C8H7ClO [P212121] | r2SCAN+rVV10 shifted to the HSE06 gap | onset of direct absorption at 1 per μm 4.41 eV | theoretical onset above band gap 0.30 eV | onset of direct absorption at 10 per μm 4.52 eV | direct absorption at 589 nm 0.00 per μm | efficiency of an ideal solar cell 0.5 μm thick by direct absorption 0.0 %
Mg2Pd4AuBi [R-3m] | HSE06 hybrid DFT | theoretical band gap 0.00 eV
Rb2Pd3P2 [C2] | r2SCAN+rVV10 | states at the Fermi level 0.42 per eV per atom
Cs3RbMg2Cl8 [P-3m1] | r2SCAN+rVV10 | energy of formation -2.26 eV/atom
Sr2PaNpO8 [P2/m] | r2SCAN meta-GGA | distance to the next valence band 0.05 eV
NiPd3Cu4 [P4/mmm] | r2SCAN meta-GGA | interband ε2 (0.5 eV) 42 | interband ε2 (0.75 eV) 35 | interband ε2 (1 eV) 38 | interband ε2 (1.25 eV) 32 | interband ε2 (1.5 eV) 29 | interband ε2 (2 eV) 18
sodium orthotitanate (Na4TiO4) [P-1] | r2SCAN shifted to the HSE06 gap | refractive index at 589 nm (at 25° from a) 1.69 | refractive index at 589 nm (at 43° from b) 1.69 | refractive index at 589 nm (at 30° from c) 1.72
Pb4Bi2Te7 [R-3m] | r2SCAN+rVV10 | mean Bader basin volume (Pb) 27.4 Å³ | mean Bader basin volume (Bi) 27.9 Å³ | mean Bader basin volume (Te) 40.5 Å³
Mg8RhIn2 [Immm] | r2SCAN meta-GGA | bulk modulus 49 GPa
PbHfCl6 [P-31c] | r2SCAN+rVV10 | distance to the next valence band 0.00 eV
YPdAu [I4mm] | r2SCAN meta-GGA | electrons per atom (filled shells, Y 4d) 2.1 | band centre from the Fermi level (filled shells, Y 4d) -2.56 eV | electrons per atom (filled shells, Pd 4d) 9.4 | band centre from the Fermi level (filled shells, Pd 4d) -2.55 eV | electrons per atom (filled shells, Au 5d) 9.6 | band centre from the Fermi level (filled shells, Au 5d) -4.71 eV
C7H13CoN6 [P21/m] | r2SCAN+rVV10 | mean Bader charge (Co) 1.13 e | mean Bader charge (C) 0.54 e | mean Bader charge (N) -1.27 e | mean Bader charge (H) 0.21 e
K4InBr4Cl [I4/m] | r2SCAN+rVV10 | distance to the next valence band 1.78 eV
dinickel boride (Ni2B) [Pnma] | r2SCAN meta-GGA | plasma frequency 3.76 eV | rms Fermi velocity 2.91 ×10⁵ m/s | resistivity times mean free path 10.7 ×10⁻¹⁶ Ω m² | lowest plasma frequency 3.28 eV | highest plasma frequency 4.14 eV | resistivity times mean free path along best axis 8.88 ×10⁻¹⁶ Ω m²
ZnSnF4 [P1] | r2SCAN meta-GGA | r2SCAN gap without the coupling 3.80 eV
KSb(PO4)2 [R-3] | r2SCAN shifted to the HSE06 gap | refractive index at 589 nm (across c) 1.62 | refractive index at 589 nm (along c) 1.67
LiNbIrIn [F-43m] | r2SCAN + SOC | r2SCAN gap with the coupling 0.69 eV
Mn2Pt9Al [P4/mmm] | r2SCAN meta-GGA | volume 14.9 Å³/atom
AuInSe2 [P-1] | r2SCAN+rVV10 | elastic constant (C11) 64.7 GPa | elastic constant (C12) 23.7 GPa | elastic constant (C13) 16.1 GPa | elastic constant (C22) 55.8 GPa | elastic constant (C23) 14.6 GPa | elastic constant (C33) 45.3 GPa
Rb2NaYbBr6 [Fm-3m] | HSE06 hybrid DFT | theoretical band gap 2.64 eV
Au4In2Bi3 [C2/m] | r2SCAN+rVV10 | plasma frequency 5.45 eV | rms Fermi velocity 8.19 ×10⁵ m/s | resistivity times mean free path 14.2 ×10⁻¹⁶ Ω m² | lowest plasma frequency 4.33 eV | highest plasma frequency 5.95 eV | resistivity times mean free path along best axis 12.2 ×10⁻¹⁶ Ω m²
Mg2Zr3PdPt2Al [Amm2] | r2SCAN meta-GGA | states at the Fermi level per eV per atom of its element (Zr 4d) 0.90 | states at the Fermi level per eV per atom of its element (Pd 4d) 0.15 | states at the Fermi level per eV per atom of its element (Pt 5d) 0.17 | states at the Fermi level per eV per atom of its element (Al 3p) 0.48
Ba2TeSe [R3m] | r2SCAN + SOC | valence spin splitting 12 meV | valence spin splitting coefficient α 0.23 eV Å | conduction spin splitting 0.00 meV
MnRuRhGa [F-43m] | r2SCAN meta-GGA | log moment slope with log volume 0.71 | hydrostatic bulk modulus 211 GPa
CsLuS2 [R-3m] | r2SCAN+rVV10 | mean Bader charge (Cs) 0.78 e | mean Bader charge (Lu) 2.00 e | mean Bader charge (S) -1.39 e
Rb6MgCl8 [Fm-3m] | r2SCAN+rVV10 | mean Bader charge (Rb) 0.86 e | mean Bader charge (Mg) 1.75 e | mean Bader charge (Cl) -0.86 e
Ba2Mn(BO3)2 [C2/m] | r2SCAN+U shifted to the HSE06 gap | onset of direct absorption at 1 per μm 5.67 eV | theoretical onset above band gap 0.44 eV | onset of direct absorption at 10 per μm 6.68 eV | direct absorption at 589 nm 0.00 per μm | efficiency of an ideal solar cell 0.5 μm thick by direct absorption 0.0 %
Ac3ScP2N6 [P-3m1] | r2SCAN meta-GGA | nearest neighbours (P–N) 1.68 Å | nearest neighbours (Sc–N) 2.20 Å | nearest neighbours (Ac–N) 2.68 Å
GdIn [P4/mmm] | r2SCAN meta-GGA | permittivity at 633 nm (ε1) 3.0 | permittivity at 633 nm (ε2) 19
Nb4WMn5 [P4/mmm] | r2SCAN meta-GGA (remark: metallic, and in good metals electrons carry most of the heat) | bulk over shear modulus 2.24 | longitudinal sound speed 6.32 km/s | transverse sound speed 3.34 km/s | mean sound speed 3.74 km/s | Debye temperature 462 K | minimum lattice thermal conductivity 1.2 W/(m K)
NiRh4Zn5 [P4/mmm] | r2SCAN meta-GGA | interband ε2 (0.5 eV) 65 | interband ε2 (0.75 eV) 27 | interband ε2 (1 eV) 18 | interband ε2 (1.25 eV) 15 | interband ε2 (1.5 eV) 13 | interband ε2 (2 eV) 14
Zn6VO4(PO4)3 [P1] | r2SCAN meta-GGA | bulk over shear modulus 1.45 | longitudinal sound speed 4.13 km/s | transverse sound speed 2.48 km/s | mean sound speed 2.74 km/s | Debye temperature 347 K | minimum lattice thermal conductivity 0.92 W/(m K)